DFT results

Q: What does PBEsol+D3(BJ) give for InAgI4 (I-4, tetragonal) (3 GPa)?
A: The min. optical phonon freq. at Γ (imag. as negative) is 35.97 cm⁻¹.

Q: What does DFT (PBEsol) give for TiScB4 (Immm, orthorhombic)?
A: The min. optical phonon freq. at Γ (imag. as negative) is 306.6 cm⁻¹, the λe-ph is 0.220 and the average distance an electron travels between collisions at 300 K is 18.82 nm.

Task: estimate the DFT (PBEsol) result for NiV5 (P2/m, monoclinic) (remark: doubtful: it relaxed to a cell whose proportions differ from the given one's by over 8%).
Answer: min. optical phonon freq. at Γ (imag. as negative) 144.9 cm⁻¹

Task: estimate the GFN1-xTB (tight binding) result for ordered Sn0.375Ge0.625 (Pmm2, orthorhombic).
Answer: min. optical phonon freq. at Γ (imag. as negative) 24.29 cm⁻¹